Ag3La2GaO6 (space group C2/m) by SevenNet-0 (machine-learned potential) -> maximum phonon frequency at Γ (simulation cell) 582.4 cm-1